Simulation summary

GeAs4STe6 (space group P-3m1) by r2SCAN+rVV10 => conduction-band effective mass 0.19 m₀
HfNb2Mo3 (space group Cmmm) by r2SCAN+SOC => cell volume per atom 17 Å^3/atom
Cs2MgPbS4 (space group I-42m) by DFT-r2SCAN (remark: without LO-TO splitting) => highest phonon wavenumber at q = 0 (without LO–TO splitting) 328 cm⁻¹
ordered Si0.5Ge0.5O2 (space group Cc), +1.6% (001) biaxial strain, out-of-plane dimension fixed by DFT-PBEsol (remark: without LO-TO splitting) => highest phonon wavenumber at q = 0 (without LO–TO splitting) 1084 cm⁻¹